Simulation summary

## BeMo2O4 (Fd-3m)
r²SCAN+U results
largest atomic moment: 1.81 μB
magnetisation: 0.92 T

## Ag2HfVO5 (P4/nmm)
r²SCAN+U results
largest atomic moment: 0.15 μB
magnetisation: 0.02 T
size of the spin polarisation at Fermi level: 68 %

## Ca-W-Al compound Ca2WAl (Imma)
r2SCAN meta-GGA results
remark: the magnetic order is undecided
largest atomic moment: 0.04 μB
magnetisation: 0.02 T
size of the spin polarisation at Fermi level: 1 %

## Cr2SiOSe4 (C2/m)
r²SCAN+rVV10 results
remark: the magnetic order is undecided
largest atomic moment: 3.32 μB
magnetisation: 0.42 T
size of the spin polarisation at Fermi level: 98 %
lead of parallel spins over the best other order: 0.0 meV per magnetic atom